A K dopant on a Rb site in cubic CsRbNiF6 (F-43m) (sublattice concentration 1/4) was studied in PBEsol, where its substitution energy E_sub equals 0.13 eV. Within PBE, a Ga dopant on a Si site (site 2 of 2) in orthorhombic GeSi3O8 (Cmmm) (sublattice concentration 1/6) is found to have a substitution energy E_sub of 4.31 eV. Within LDA, a Sr dopant on a Cs site in tetragonal CsCd4As3 (P4/mmm) (sublattice concentration 1/4) is found to have a substitution energy E_sub of -0.09 eV. Within PBEsol, an O dopant on a N site (site 4 of 4) in orthorhombic HfZr5N6 (Pmmm) (sublattice concentration 1/12) is found to have a substitution energy E_sub of -1.37 eV. Pb substituting for In in ScInGa2O6 (R3) (1 in 4) was studied in SevenNet-0 (machine-learned potential), where its substitution energy E_sub equals 2.06 eV. A Bi dopant on a Se site in orthorhombic silver selenide (P2_12_12_1) (sublattice concentration 1/8) was studied in PBE, where its substitution energy E_sub equals 0.85 eV. Within PBE, a Pb dopant on a Ga site in trigonal gallium phosphide (P3m1) (sublattice concentration 1/18) is found to have a substitution energy E_sub of 2.23 eV. A Br dopant on a Se site in tetragonal Zr2As3Se (P4mm) (sublattice concentration 1/4) was studied in PBEsol, where its substitution energy E_sub equals 0.82 eV. A Sb dopant on a Ge site in argutite (germanium dioxide) (sublattice concentration 1/8) was studied in PBEsol (remark: doubtful), where its substitution energy E_sub equals 2.59 eV. Within r2SCAN+rVV10, a Sn dopant on a Sb site (site 3 of 4) in triclinic Ge2Sb4SeTe7 (P1) (sublattice concentration 1/8) is found to have a substitution energy E_sub of -0.34 eV. C substituting for N in HfTaN2 (P-6m2) (1 in 18) was studied in LDA, where its substitution energy E_sub equals 1.97 eV. A Br dopant on a Te site (site 4 of 5) in trigonal Cd5ZnSeTe5 (P3m1) (sublattice concentration 1/15) was studied in PBEsol, where its substitution energy E_sub equals 0.28 eV. A Zr dopant on a Th site in orthorhombic ThAu (Cmcm) (sublattice concentration 1/12) was studied in PET-OMat-S (machine-learned potential), where its substitution energy E_sub equals 0.50 eV. A P dopant on a Si site (site 1 of 4) in monoclinic SnSi2C3 (Cm) (sublattice concentration 1/8) was studied in PBE, where its substitution energy E_sub equals 1.87 eV. Within MACE-MPA-0 (machine-learned potential), a Lu dopant on a Sr site in orthorhombic SrCu2O2 (Fddd) (sublattice concentration 1/6) is found to have a substitution energy E_sub of -1.02 eV. Within PBEsol, a Cd dopant on an Al site in trigonal Ga2AlAs2Sb (P3m1) (sublattice concentration 1/4) is found to have a substitution energy E_sub of 0.76 eV. Within PBEsol, Cd substituting for Sn in Au2In3Sn (R3m) (1 in 4) is found to have a substitution energy E_sub of 0.00 eV. Within PBEsol, Ge substituting for Si (next to 2 Co, 2 Ni and 6 Si) in CoNiSi4 (P4/nmm) (1 in 32) is found to have a substitution energy E_sub of 0.70 eV. Within PET-OMat-S (machine-learned potential), a Ti dopant on a Nb site in M-yttrium niobate (sublattice concentration 1/4) is found to have a substitution energy E_sub of 1.11 eV. A Fe dopant on a Si site in monoclinic YScSi2O7 (C2) (sublattice concentration 1/6) was studied in PBE (remark: doubtful), where its substitution energy E_sub equals 5.95 eV. A Pt dopant on a Cu site in trigonal Cu2Al3 (P-3m1) (sublattice concentration 1/12) was studied in PBEsol, where its substitution energy E_sub equals -2.18 eV. An Au dopant on a Rh site in tetragonal RhAl3 (P4/mmm) (sublattice concentration 1/8) was studied in PBE, where its substitution energy E_sub equals 1.43 eV. An As dopant on a Se site (site 3 of 4) in a sheet of Ta3CrSe8 (sublattice concentration 1/24) was studied in PBEsol (remark: doubtful: it includes the strain energy of another functional's geometry), where its substitution energy E_sub equals 1.06 eV. A Bi dopant on a Te site in trigonal In2Ga2Se3Te (P3m1) (sublattice concentration 1/4) was studied in PBE+D3(BJ), where its substitution energy E_sub equals 0.95 eV.